When orthorhombic TlSbO4 (space group Cmmm) is calculated with r2SCAN, the hull distance is 58 meV/atom, the cohesive energy E_c is 3.85 eV atom⁻¹, the density is 8.17 g/cm³ and the formation energy with SOC is -1.163 eV atom⁻¹. When Sr3Zn9Ga2 (space group Immm) is calculated with r2SCAN, the volume-normalized absorption cross section of a small nanosphere in water (400–700 nm) is 16 μm²/μm³ and the volume-normalized absorption cross section of a small nanosphere in water (700–1350 nm) is 3.8 μm²/μm³. We ran r2SCAN on orthorhombic SrCaCuGeSi2 (space group Fmmm) and found that its volume-normalized absorption cross section of a small nanosphere in water (400–700 nm) is 10 μm²/μm³ and its volume-normalized absorption cross section of a small nanosphere in water (700–1350 nm) is 5.8 μm²/μm³. When half-Heusler TiNiGe is calculated with HSE06, the theoretical min. direct gap is 1.85 eV and the theoretical energy gap including spin-orbit interaction is 0.84 eV. We ran r2SCAN on BaAg2GaSn (space group P4/nmm) and found that its electric field gradient asymmetry η at the tin nucleus is 0.00. We ran r2SCAN on Zr2Pd3In (space group P-3m1) and found that its zirconium 4d density of states at the Fermi energy per eV per zirconium atom is 1.04, its palladium 4d density of states at the Fermi energy per eV per palladium atom is 0.25, its indium 5s density of states at the Fermi energy per eV per indium atom is 0.033 and its indium 5p density of states at the Fermi energy per eV per indium atom is 0.46. When Pt6Zn5Ga (space group Immm) is calculated with r2SCAN, the E_form is -0.6 eV atom⁻¹. When monoclinic Tm2Mo3Si4 (space group P21/c) is calculated with r2SCAN (remark: 4f levels left out), the theoretical VBM–CBM gap is 0.0 eV. We ran r2SCAN on tetragonal La2Pt4Sn3Ge (space group P-4m2) and found that its EFG V_zz (La) is 1.76 ×10²¹ V/m², its electric field gradient asymmetry η at the lanthanum nucleus is 0.62, its magnitude of the La quadrupole coupling constant is 8.78 MHz, its La NQR frequency ν_NQR (highest line) is 1.80 MHz, its EFG V_zz (Ge) is -6.12 ×10²¹ V/m² and its electric field gradient asymmetry η at the germanium nucleus is 0.00. When rhombohedral CoSnF6 (space group R-3) is calculated with r2SCAN+U, the elastic constant C11 is 51.2 GPa, the elastic constant C12 is -9.2 GPa, the elastic constant C13 is 25.0 GPa, the elastic constant C33 is 78.5 GPa, the elastic constant C44 is 44.6 GPa and the elastic constant C14 is -21.0 GPa. When Li2Nb4O11 (space group C2/m) is calculated with r2SCAN+rVV10 shifted to the HSE06 gap, the RI (long-wavelength limit) is 2.02, the high-frequency relative permittivity is 4.09, the 589 nm refractive index is 2.07, the static electronic birefringence is 0.114, the birefringence value (Δn) at λ = 589 nm is 0.124 and the ν_d is 29. When double perovskite Ca2ScTaO6 is calculated with r2SCAN, the effective hole mass along a direction tilted 11° from the normal to the a–b plane is 2.3 m₀, the effective mass of holes at 11° to the a-axis is 5.2 m₀ and the hole eff. mass (b direction) is 6.2 m₀.